the aqueous oxidation of the Si-H bond of Si-H on the dimer of a nine-atom cage cut from Si(100) and capped with H (a cluster model of silicon) by ClO⁻ (microsolvated by 3 additional H2O, c(etchant) = 1 mol/L, oxidation in multiple steps) was studied in r²SCAN-D4/SMD//B3LYP-D4 (remark: this method missed its lab check; only the oxidant's O transfer was searched, and its Cl transfer may be much faster), where its free energy of activation ΔG_act (25 °C, max. rise from reactants or any prior minimum) equals 45.6 kJ/mol and its log₁₀(k_TST/s⁻¹) per bond (25 °C, [etchant] = 1 M) equals 4.8.
Within ωB97M-V/SMD//B3LYP-D4, the aqueous cleavage of the Si-O bond of Si(CH2OH)(OH)2-OSiH3 (a cluster model of a low-k film or a silane's monolayer) by H3PO4 (3 further explicit waters, etchant at 1 mol/L, an alternative to the lowest path found, associative path) (remark: this method missed its lab check) is found to have a free energy of activation ΔG_act (25 °C, max. rise from reactants or any prior minimum) of 79.2 kJ/mol.
the aqueous cleavage of the Cd-Se bond of Cd(OH)(H2O)2-SeH (a cluster model of CdSe) by H3PO4 (3 further explicit waters, etchant at 1 mol/L, an alternative to the lowest path found, a path on which the metal first binds the new group) was studied in ωB97M-V/C-PCM//B3LYP-D4 (remark: this method missed its lab check; the metal has fewer neighbors than in many solids, so may react far more easily than its film; the metal may hold too few waters; ωB97M-V's barriers on metals are below measured ones), where its free energy of activation ΔG_act (25 °C, max. rise from reactants or any prior minimum) equals 50.2 kJ/mol.
Within ωB97M-V/SMD//B3LYP-D4, neutral aqueous hydrolysis of Al(OH)F(H₂O)–NHAl(OH)₂(H₂O) (a cluster mimicking AlN) at the Al–N bond (hydrolysis in pure water, 3 additional explicit water molecules) (remark: this method missed its lab check; the metal has fewer neighbors than in many solids, so may react far more easily than its film; the metal may hold too few waters; ωB97M-V's barriers on metals are below measured ones; forms with a further bridge, which can be much lower, were left out) is found to have a free energy of activation ΔG_act (25 °C, max. rise from reactants or any prior minimum) of 53.4 kJ/mol and a log10 of the per-bond transition state theory rate in s⁻¹ at 25 °C in pure H2O of 3.4.
Within PBE0-D3(BJ)/SMD//B3LYP-D4, the aqueous oxidation of the Si-Sb bond of SiH2(OH)-SbH2 (a cluster model of antimony-doped silicon) by peracetic acid with HF (3 additional explicit water molecules, 1 M preassociated etchant, single-step oxidation) (remark: this method missed its lab check) is found to have a free energy of activation ΔG_act (25 °C, max. rise from reactants or any prior minimum) of 67.6 kJ/mol and a lg(k/s⁻¹) per bond from Eyring theory at 25 °C and c(preassociated etchant) = 1 mol/L of 1.0.
the reaction SiH(SiH₃)₂-SiH₃ + HF₂⁻ (Si-Si cleavage, aqueous, Si cluster model) (1 supplementary explicit water, [etchant] 1 mol/L, associative route offered as an alternative to the lowest one found) was studied in LC-ωPBE-D3(BJ)/SMD//B3LYP-D4 (remark: this method missed its lab check; with so few waters the barrier may be far off), where its free energy of activation ΔG_act (25 °C, max. rise from reactants or any prior minimum) equals 134.8 kJ/mol.
Within LC-ωPBE-D3(BJ)/SMD//B3LYP-D4, the oxidation of the germanium model compound Ge(GeH₃)₂(OH)–GeH₃ at its Ge–Ge bond by the ClO⁻ anion in water (extra explicit H2O: 3, etchant: 1 mol/L, path: alternative to lowest found, mechanism: multistep oxidation) (remark: this method missed its lab check; rough, as a constrained structure stands in for a saddle; only the oxidant's O transfer was searched, and its Cl transfer may be much faster; ωB97M-V's barriers for Ge and SiGe are far above those from measured etch rates) is found to have a free energy of activation ΔG_act (25 °C, max. rise from reactants or any prior minimum) of 124.3 kJ/mol.
Within PBE0-D3(BJ)/SMD//B3LYP-D4, the wet-etch step in which HF in water breaks the Si-O bond of the SiO₂ cluster model Si(OH)₃-OSi(OH)₂F (plus 3 explicit H2O, etchant conc. 1 M, proceeding associatively) (remark: this method missed its lab check) is found to have a free energy of activation ΔG_act (25 °C, max. rise from reactants or any prior minimum) of 47.1 kJ/mol and a log₁₀(k_TST/s⁻¹) per bond (25 °C, [etchant] = 1 M) of 4.5.
the aqueous oxidation of the Si-Ge bond of SiH2(GeH3)-GeH3 (a cluster model of SiGe) by HO2⁻ (no further explicit waters, etchant at 1 mol/L, multistep oxidation) was studied in LC-ωPBE-D3(BJ)/SMD//B3LYP-D4 (remark: this method missed its lab check; another path, with a much lower barrier, may be taken instead; with so few waters the barrier may be far off; ωB97M-V's barriers for Ge and SiGe are far above those from measured etch rates), where its free energy of activation ΔG_act (25 °C, max. rise from reactants or any prior minimum) equals 43.7 kJ/mol and its log₁₀(k_TST/s⁻¹) per bond (25 °C, [etchant] = 1 M) equals 5.1.
the aqueous oxidation of the Si-Ge bond of SiH2-Ge on an edge of a ten-atom cage cut from silicon and capped with H, as on a (100) face, with Si elsewhere (a cluster model of SiGe) by HO2⁻ (microsolvated by 3 additional H2O, c(etchant) = 1 mol/L, oxidation in multiple steps) was studied in ωB97M-V/SMD//B3LYP-D4 (remark: this method missed its lab check; ωB97M-V's barriers for Ge and SiGe are far above those from measured etch rates), where its free energy of activation ΔG_act (25 °C, max. rise from reactants or any prior minimum) equals 45.8 kJ/mol, its log₁₀(k_TST/s⁻¹) per bond (25 °C, [etchant] = 1 M) equals 4.8 and its common logarithm of the per-bond second-order rate constant k2 in L mol⁻¹ s⁻¹ (Eyring theory, 25 °C, infinite dilution) equals 4.8.
Within ωB97M-V/SMD//B3LYP-D4, the hydrolytic cleavage of Si(CH₃)₂(OH)-OSi(OH)₃ (model cluster for low-k SiOCH) at its Si–O bond with the aid of NH₃ in aqueous medium (plus 3 explicit H2O, etchant conc. 1 M, proceeding associatively) (remark: this method missed its lab check) is found to have a free energy of activation ΔG_act (25 °C, max. rise from reactants or any prior minimum) of 87.6 kJ/mol, a log₁₀(k_TST/s⁻¹) per bond (25 °C, [etchant] = 1 M) of -2.5 and a common logarithm of the per-bond second-order rate constant k2 in L mol⁻¹ s⁻¹ (Eyring theory, 25 °C, infinite dilution) of -2.5.
neutral aqueous hydrolysis of Ge(OH)₃–OGe(OH)₃ (a cluster mimicking GeO₂) at the Ge–O bond (model with 4 extra explicit waters, reacting associatively in pure water) was studied in LC-ωPBE-D3(BJ)/SMD//B3LYP-D4 (remark: this method missed its lab check), where its free energy of activation ΔG_act (25 °C, max. rise from reactants or any prior minimum) equals 57.9 kJ/mol and its log10 of the per-bond transition state theory rate in s⁻¹ at 25 °C in pure H2O equals 2.6.
Within r²SCAN-D4/SMD//B3LYP-D4, the aqueous cleavage of the Si-N bond of Si(OH)3-NH2 (a cluster model of silicon nitride) by HF2⁻ (4 further explicit waters, etchant at 1 mol/L, associative path) (remark: this method missed its lab check; ωB97M-V's Si-N barriers are far below those from measured etch rates) is found to have a free energy of activation ΔG_act (25 °C, max. rise from reactants or any prior minimum) of 21.2 kJ/mol and a log₁₀(k_TST/s⁻¹) per bond (25 °C, [etchant] = 1 M) of 9.1.
Within r²SCAN-D4/SMD//B3LYP-D4, the aqueous cleavage of the Si-Si bond of Si(OH)-Si at a corner of a ten-atom cage cut from silicon and capped with H, as on a (111) face (a cluster model of silicon) by water (helped by NH3) (with 3 extra water molecules treated explicitly, 1 mol L⁻¹ etchant, direct pathway involving no adduct) (remark: this method missed its lab check) is found to have a free energy of activation ΔG_act (25 °C, max. rise from reactants or any prior minimum) of 50.3 kJ/mol and a log₁₀(k_TST/s⁻¹) per bond (25 °C, [etchant] = 1 M) of 4.0.
the HF₂⁻-induced splitting of the Si–N bond of the water-solvated silicon nitride cluster Si(NH₂)₃-NH₂ (plus 4 explicit H2O, etchant conc. 1 M, proceeding associatively) was studied in PBE0-D3(BJ)/SMD//B3LYP-D4 (remark: this method missed its lab check; ωB97M-V's Si-N barriers are far below those from measured etch rates), where its free energy of activation ΔG_act (25 °C, max. rise from reactants or any prior minimum) equals 31.4 kJ/mol and its log₁₀(k_TST/s⁻¹) per bond (25 °C, [etchant] = 1 M) equals 7.3.
the aqueous cleavage of the Si-P bond of SiH2(OH)-PH2 (a cluster model of phosphorus-doped silicon) by water (helped by H3PO4) (plus 3 explicit H2O, etchant conc. 1 M, proceeding associatively) was studied in ωB97M-V/C-PCM//B3LYP-D4 (remark: this method missed its lab check), where its free energy of activation ΔG_act (25 °C, max. rise from reactants or any prior minimum) equals 83.3 kJ/mol and its log₁₀(k_TST/s⁻¹) per bond (25 °C, [etchant] = 1 M) equals -1.8.
the aqueous cleavage of the Si-N bond of SiF3-NHSiH3 (a cluster model of silicon nitride) by F⁻ (2 further explicit waters, etchant at 1 mol/L, an alternative to the lowest path found, associative path) was studied in r²SCAN-D4/SMD//B3LYP-D4 (remark: this method missed its lab check; ωB97M-V's Si-N barriers are far below those from measured etch rates), where its free energy of activation ΔG_act (25 °C, max. rise from reactants or any prior minimum) equals 32.0 kJ/mol.
the aqueous cleavage of the Si-Si bond of SiH3-SiH3 (a cluster model of silicon) by HF2⁻ (2 further explicit waters, etchant at 1 mol/L, an alternative to the lowest path found, associative path) was studied in r²SCAN-D4/SMD//B3LYP-D4 (remark: this method missed its lab check), where its free energy of activation ΔG_act (25 °C, max. rise from reactants or any prior minimum) equals 89.0 kJ/mol.
Within LC-ωPBE-D3(BJ)/SMD//B3LYP-D4, the aqueous cleavage of the Si-O bond of Si(OSiH3)2(O⁻)-OSiH3 (a cluster model of SiO2 in an alkali) by OH⁻ (plus 3 explicit H2O, etchant conc. 1 M, proceeding associatively) (remark: this method missed its lab check; continuum solvation is poor at so high a charge) is found to have a free energy of activation ΔG_act (25 °C, max. rise from reactants or any prior minimum) of 81.6 kJ/mol and a log₁₀(k_TST/s⁻¹) per bond (25 °C, [etchant] = 1 M) of -1.5.
the aqueous cleavage of the Si-Si bond of SiH(OSiH3)2-SiH3 (a cluster model of silicon's native oxide) by acid hydrolysis with H3O⁺ (3 further explicit waters, etchant at 1 mol/L, an alternative to the lowest path found, direct path with no adduct) was studied in r²SCAN-D4/SMD//B3LYP-D4 (remark: this method missed its lab check; probably too high, as the hydronium must stay beside the bond), where its free energy of activation ΔG_act (25 °C, max. rise from reactants or any prior minimum) equals 156.4 kJ/mol.
the aqueous cleavage of the Si-O bond of SiF3-OSiH3 (a cluster model of SiO2) by F⁻ (no further explicit waters, etchant at 1 mol/L, associative path) was studied in DLPNO-CCSD(T)/CBS//B3LYP-D4 plus ωB97M-V/SMD solvation (remark: this method missed its lab check; rough, as its top isn't a saddle; with so few waters the barrier may be far off), where its free energy of activation ΔG_act (25 °C, max. rise from reactants or any prior minimum) equals 142.3 kJ/mol and its log₁₀(k_TST/s⁻¹) per bond (25 °C, [etchant] = 1 M) equals -12.1.
the aqueous cleavage of the Si-N bond of SiCl(OH)2-NHSiH3 (a cluster model of nitride with leftover Cl) by HO2⁻ (keeping its O-O bond) (plus 3 explicit H2O, etchant conc. 1 M, proceeding associatively) was studied in DLPNO-CCSD(T)/CBS//B3LYP-D4 plus ωB97M-V/SMD solvation (remark: this method missed its lab check; ωB97M-V's Si-N barriers are far below those from measured etch rates), where its free energy of activation ΔG_act (25 °C, max. rise from reactants or any prior minimum) equals 65.8 kJ/mol and its log₁₀(k_TST/s⁻¹) per bond (25 °C, [etchant] = 1 M) equals 1.3.
the acetic acid-assisted hydrolysis of the Si-N bond of Si(OH)₃-N(SiH₃)₂ (a cluster model of silicon nitride) in aqueous solution (3 extra explicit H2O, [etchant] = 1 M, associative alternative to the lowest pathway found) was studied in r²SCAN-D4/SMD//B3LYP-D4 (remark: this method missed its lab check; ωB97M-V's Si-N barriers are far below those from measured etch rates), where its free energy of activation ΔG_act (25 °C, max. rise from reactants or any prior minimum) equals 77.1 kJ/mol.
F⁻-induced Ge–Si bond scission in the SiGe model cluster GeH₂(SiH₃)-SiH₃ in water (explicit solvation by 6 further H2O, 1 mol dm⁻³ etchant, direct mechanism involving no adduct, as an alternative to the lowest route found) was studied in r²SCAN-D4/SMD//B3LYP-D4 (remark: this method missed its lab check; rough, as a constrained structure stands in for a saddle; ωB97M-V's barriers for Ge and SiGe are far above those from measured etch rates), where its free energy of activation ΔG_act (25 °C, max. rise from reactants or any prior minimum) equals 169.2 kJ/mol.
Within ωB97M-V/C-PCM//B3LYP-D4, the wet-etch step in which HF in water breaks the Ti-O bond of the TiO₂ cluster model Ti(OH)₃-OTi(OH)₃ (microsolvated by 4 extra waters, 1 mol/L etchant, metal binds the entering ligand first) (remark: this method missed its lab check; the metal has fewer neighbors than in many solids, so may react far more easily than its film; the metal may hold too few waters; ωB97M-V's barriers on metals are below measured ones; forms with a further bridge, which can be much lower, were left out) is found to have a free energy of activation ΔG_act (25 °C, max. rise from reactants or any prior minimum) of 51.9 kJ/mol and a log₁₀(k_TST/s⁻¹) per bond (25 °C, [etchant] = 1 M) of 3.7.
the H₂SO₄-assisted Si(NHSiH₃)₂F-NHSiH₃ + H2O reaction (aqueous Si–N cleavage, silicon nitride cluster model) (3 additional explicit water molecules, 1 M preassociated etchant, associative pathway) was studied in r²SCAN-D4/SMD//B3LYP-D4 (remark: this method missed its lab check; another of the molecules may react from a side branch more easily; ωB97M-V's Si-N barriers are far below those from measured etch rates), where its overall free-energy barrier ΔG‡ (25 °C, largest climb from the reactants or any earlier minimum, even an off-pathway one) equals 36.0 kJ/mol and its lg(k/s⁻¹) per bond from Eyring theory at 25 °C and c(preassociated etchant) = 1 mol/L equals 6.5.
the reaction of the HF₂⁻ anion with Si(OH)₂F–OSi(OH)₃ (model compound for SiO₂) that cleaves the Si–O linkage in water (plus 3 explicit H2O, etchant conc. 1 M, proceeding associatively) was studied in ωB97M-V/C-PCM//B3LYP-D4 (remark: this method missed its lab check), where its free energy of activation ΔG_act (25 °C, max. rise from reactants or any prior minimum) equals 39.6 kJ/mol and its log₁₀(k_TST/s⁻¹) per bond (25 °C, [etchant] = 1 M) equals 5.9.
the aqueous cleavage of the Ge-H bond of GeH2(GeH3)-H (a cluster model of germanium) by acid hydrolysis with H3O⁺ (with 3 extra water molecules treated explicitly, 1 mol L⁻¹ etchant, direct pathway involving no adduct) was studied in ωB97M-V/C-PCM//B3LYP-D4 (remark: this method missed its lab check; ωB97M-V's barriers for Ge and SiGe are far above those from measured etch rates), where its free energy of activation ΔG_act (25 °C, max. rise from reactants or any prior minimum) equals 151.0 kJ/mol and its log₁₀(k_TST/s⁻¹) per bond (25 °C, [etchant] = 1 M) equals -13.7.
Within ωB97M-V/SMD//B3LYP-D4, the aqueous cleavage of the Ge-Ge bond of GeH(OH)2-GeH3 (a cluster model of germanium) by acid hydrolysis with H3O⁺ (3 further explicit waters, etchant at 1 mol/L, an alternative to the lowest path found, associative path) (remark: this method missed its lab check; probably too high, as the hydronium must stay beside the bond; ωB97M-V's barriers for Ge and SiGe are far above those from measured etch rates) is found to have a free energy of activation ΔG_act (25 °C, max. rise from reactants or any prior minimum) of 194.0 kJ/mol.
the aqueous reaction NbO(OH)₂-NHNbO(OH)₂ + F⁻ (Nb–N cleavage, cluster model of an oxidized Nb nitride surface) (microsolvated by 3 extra waters, 1 mol/L etchant, metal binds the entering ligand first) was studied in LC-ωPBE-D3(BJ)/SMD//B3LYP-D4 (remark: this method missed its lab check; the metal has fewer neighbors than in many solids, so may react far more easily than its film; the metal may hold too few waters; ωB97M-V's barriers on metals are below measured ones; forms with a further bridge, which can be much lower, were left out), where its free energy of activation ΔG_act (25 °C, max. rise from reactants or any prior minimum) equals 28.1 kJ/mol and its log₁₀(k_TST/s⁻¹) per bond (25 °C, [etchant] = 1 M) equals 7.9.
Within r²SCAN-D4/SMD//B3LYP-D4, the aqueous cleavage of the B-O bond of B(OH)2-OSi(OH)3 (a cluster model of borosilicate glass) by HF (4 further explicit waters, etchant at 1 mol/L, associative path) (remark: this method missed its lab check) is found to have a free energy of activation ΔG_act (25 °C, max. rise from reactants or any prior minimum) of 38.7 kJ/mol and a log₁₀(k_TST/s⁻¹) per bond (25 °C, [etchant] = 1 M) of 6.0.
the aqueous cleavage of the Si-P bond of Si(OH)3-PH2 (a cluster model of phosphorus-doped silicon) by F⁻ (plus 3 explicit H2O, etchant conc. 1 M, proceeding associatively) was studied in ωB97M-V/C-PCM//B3LYP-D4 (remark: this method missed its lab check), where its free energy of activation ΔG_act (25 °C, max. rise from reactants or any prior minimum) equals 35.1 kJ/mol and its log₁₀(k_TST/s⁻¹) per bond (25 °C, [etchant] = 1 M) equals 6.6.